DFT results

optB88-vdW//rev-vdW-DF2 run on reaction Mo((CH3)3CN)2(N(CH3)2)2* → Mo((CH3)3CN)(N(CH3)2)2* + (CH3)3CN* on Si-terminated tetragonal MoSi2(112) precovered with 15.7 Si per nm², lateral cell area: 1.65 nm² (remark: the same calculation in rev-vdW-DF2 missed its lab check on clean surfaces' barriers; the surface itself rearranges; the layer rearranges into a lower form than its reference; the search may have missed a lower arrangement of the layer; the layer is metastable; the clean surface was searched harder than the layer; only an estimate, as no saddle converged; it binds differently on the clean surface; the clean surface's value is doubtful) finished: E_TS(covered) − E_TS(clean), both relative to the gas phase = -0.62 eV
HSE06 run on one N atom replacing one O atom in a-In₂O₃, on a fourfold-coordinated O site with In neighbors at 2.06, 2.08, 2.19 and 2.24 Å in the defect-free host (remark: a learned potential made the glass; not checked against measurements, and a related check on crystals missed; a single hole may be bound too weakly; one site in one model) finished: effective U of the defect = -0.39 eV